DFT results

compound	symmetry	functional	volume [Å³/atom]
InAlAsBi	Pmm2	PET-OMat-S (machine-learned potential)	31.3
Zr2TiVSi8	P2	MACE-MPA-0 (machine-learned potential)	14.9